Task: estimate the result of a mean-field microkinetic model on rev-vdW-DF2 (worse than guessing on published processes) for thermal ALD of CuAl2 on Al/Cu-terminated θ-CuAl2(101) from Cu(hfac)(vtms), then Al(N(CH3)2)3, then H2 (doses: 10 Pa for 2 s then 100 Pa for 10 s then 100 Pa for 10 s, with 5 s purges, hfac: hexafluoroacetylacetonate, vtms: vinyltrimethylsilane, SiC5H12) (remark: this model missed its lab check; the precursor already loosens a ligand as it lands; the model has no sink for the precursor's carbon, so any that stays limits growth; saturation is unsure, as dense layers rebuild the surface; no growth of CuAl2, with solid C favoured; that may be false, as this functional puts deposition too far uphill; the co-reactant alone keeps depositing its own metal).
Answer: net number of Al atoms deposited per unit area per cycle at 200 °C 0.00 atoms/nm², net number of Cu atoms deposited per unit area per cycle at 200 °C 0.00 atoms/nm², net number of Al atoms deposited per unit area per cycle at 300 °C 0.43 atoms/nm² and net number of Cu atoms deposited per unit area per cycle at 300 °C 0.035 atoms/nm²

Q: What does a mean-field microkinetic model on optB88-vdW//rev-vdW-DF2 (worse than guessing on published processes) give for thermal ALD of RuAl on Al/Ru-terminated RuAl(110) from Ru(Me-amd)2(CO)2, then Al(CH3)3 (doses: 10 Pa for 2 s then 100 Pa for 10 s, with 5 s purges, Me-amd: N,N'-dimethylacetamidinate) (remark: this model missed its lab check; the precursor already loosens a ligand as it lands; the model has no sink for the precursor's carbon, so any that stays limits growth; the cycles deposit an excess of the co-reactant's metal, with solid C favoured; the co-reactant alone keeps depositing its own metal)?
A: The net number of Al atoms deposited per unit area per cycle at 400 °C is 5.4 atoms/nm² and the net number of Ru atoms deposited per unit area per cycle at 400 °C is 0.00 atoms/nm².

Q: What does a mean-field microkinetic model on rev-vdW-DF2 (worse than guessing on published processes) give for thermal ALD of Ni2Al3 on Al-terminated Ni2Al3(10-11) from Ni(EtCp)2, then Al(CH3)3, then H2 (doses: 10 Pa for 2 s then 100 Pa for 10 s then 100 Pa for 10 s, with 5 s purges) (remark: this model missed its lab check; the model has no sink for the precursor's carbon, so any that stays limits growth; no growth of Ni2Al3, with solid C favoured; that may be false, as this functional puts deposition too far uphill; the amount may depend on the film's assumed reach)?
A: The net number of Al atoms deposited per unit area per cycle at 100 °C is 0.00 atoms/nm² and the net number of Ni atoms deposited per unit area per cycle at 100 °C is 0.00 atoms/nm².

Task: estimate the result of a mean-field microkinetic model on r2SCAN+rVV10//rev-vdW-DF2 (worse than guessing on published processes) for thermal ALD of ZrAl3 on Al-terminated D023-ZrAl3(110) from ZrF4, then Al(CH3)2Cl, then H2 (doses: 10 Pa for 2 s then 100 Pa for 10 s then 100 Pa for 10 s, with 5 s purges) (remark: this model missed its lab check; saturation is unsure, as dense layers rebuild the surface; the cycles deposit an excess of the co-reactant's metal, off the film's composition, with solid C favoured; the co-reactant alone keeps depositing its own metal).
Answer: net number of Al atoms deposited per unit area per cycle at 400 °C 150 atoms/nm² and net number of Zr atoms deposited per unit area per cycle at 400 °C 2.1 atoms/nm²